Simulation summary

Formula & Symmetry & Method & ΔH_f [eV/atom] \\
\hline
monoclinic (NH4)2SrFe(CN)6·2H2O & C2/c, no. 15 & r²SCAN+rVV10 & -0.41 \\